Calculated properties

1. Pd$_{7}$Au$_{6}$Sn$_{3}$ [P4/mmm], neutral Sn vacancy (next to 12 Pd), 32-atom cell, chemical potentials of the pure elements: PET-OMat-S (machine-learned potential) formation energy 2.8 eV
2. BaCuSbSe$_{3}$ [P2$_{1}$/m]: MACE-MPA-0 (machine-learned potential) (remark: without LO-TO splitting) highest zone-center phonon 174 cm-1
3. RbRuF$_{6}$ (rubidium hexafluororuthenate(V)) [R$\bar{3}$m], (11$\bar{2}$0) surface plane, d$_{slab}$ = 7.8 Å: HSE06 largest spin moment on one atom 1.877 μB
4. ordered Sc$_{0.25}$In$_{0.5}$Al$_{0.25}$N [I$\bar{4}$]: PBEsol lowest optical phonon at the zone centre (negative if imaginary) 136.9 cm⁻¹